Calculated properties

Q: What does r2SCAN with semicore states give for an In atom (bonded to 6 O at 2.09 to 2.25 Å) (the lower in coupling of 2 such) in amorphous indium gallium zinc oxide with an atomic ratio of In:Ga:Zn = 4:2:3 (quenched structure 2, no defects) (remark: such values missed their lab check, which had only other elements; a learned potential made the glass)?
A: The ¹¹⁵In NMR quadrupolar coupling parameter C_Q is 101 MHz.

Task: estimate the HSE06 ΔSCF on r2SCAN geometries result for the metal atom (of those within 4 Å) whose 1s level changes most at interstitial H (charge +1) in In-Ga-O in the amorphous phase (In:Ga at. ratio 3:1) (remark: not checked against measurements; a learned potential made the glass; some sites aren't minima in HSE06; some sites include a lasting rearrangement of the glass).
Answer: site-to-site variation (1σ) in the Ga 2p core-level shift across the 4 sites where the atom in question is Ga 0.18 eV

Task: estimate the binary-encounter-Bethe (BEB) theory on Hartree-Fock orbitals with an ωB97M-V threshold result for gaseous Ta(NMe2)5 (name: pentakis(dimethylamido)tantalum (PDMAT)) (remark: not checked against measurements; Hartree-Fock's electronic state may differ from DFT's).
Answer: total cross section for ionization by electron impact at 8 eV 0.203 Å², total cross section for ionization by electron impact at 10 eV 1.05 Å², total cross section for ionization by electron impact at 12 eV 2.61 Å², total cross section for ionization by electron impact at 15 eV 6.00 Å², total cross section for ionization by electron impact at 20 eV 14.9 Å² and total cross section for ionization by electron impact at 30 eV 28.7 Å²

Q: What does transition-state theory on optB88-vdW//r2SCAN+rVV10 give for MoOF4 adsorbed on a-TiO$_2$ with a surface OH coverage of 4.1 per nm² (1.46 nm² supercell) (remark: not checked against measurements; one patch of a glass that a learned potential made)?
A: The Arrhenius E$_a$ for molecular desorption at 250 °C is 1.18 eV, the base-10 logarithm of the rate constant for desorption of the intact molecule in s⁻¹ at 150 °C is 4.1, the base-10 logarithm of the rate constant for desorption of the intact molecule in s⁻¹ at 250 °C is 6.8, the base-10 logarithm of the rate constant for desorption of the intact molecule in s⁻¹ at 350 °C is 8.6 and the base-10 logarithm of the rate constant for desorption of the intact molecule in s⁻¹ at 450 °C is 9.9.

Q: What does r2SCAN+rVV10 give for SiMe3(NMe2) adsorbed on fluorinated α-Al2O3(0001), with 15.3 bridging F per nm² (molecularly adsorbed at 0.73 per nm²)?
A: The adsorption-induced deformation energy of the surface is 0.01 eV, the adsorbate contribution to the deformation energy is 0.02 eV, the interaction energy of the deformed adsorbate and surface is -0.52 eV and the dispersion component of the adsorption energy from the nonlocal correlation functional is -0.38 eV.

Task: estimate the DFT (PBEsol) result for polar orthorhombic (Pca21) Hf0.5Zr0.5O2 with Si on 9.38% of the cation sites (stress-free, one quasi-random Zr15Hf14Si3O64 cell) (remark: not checked against measurements).
Answer: mean electronic dielectric constant 5.19

Q: What does r2SCAN molecular dynamics give for the recoil ejection of Ge from the surface of adsorbate-free Si$_{0.5}$Ge$_{0.5}$(100) with p(2×2) dimer buckling (kick 50° from the outward normal at a random open azimuth to the Ge atom, which has 2 Ge-Ge and 1 Ge-Si bonds to the surface and is outermost, 1.22 nm² cell at 0 K, one trajectory after a recoil of 11.74 eV)?
A: The potential energy gain after 153.13 fs is 5.30 eV and the potential energy gain after 193.26 fs is 5.54 eV.

Task: estimate the DFT (r2SCAN) result for an In atom (bonded to 5 O; 3.67 Å from the defect) at an O vacancy holding one H (charge +1; as H on metal; the missing O was bonded to 3 In and 1 Zn; nearest metals In at 2.0 Å, In at 2.2 Å, Zn at 2.2 Å, In at 2.7 Å and In at 3.5 Å) in amorphous indium gallium zinc oxide with an atomic ratio of In:Ga:Zn = 5:1:3 (remark: such values missed their lab check, which had only other elements; a learned potential made the glass).
Answer: ¹¹⁵In NMR quadrupolar coupling parameter C_Q -159 MHz and quadrupolar asymmetry 0.55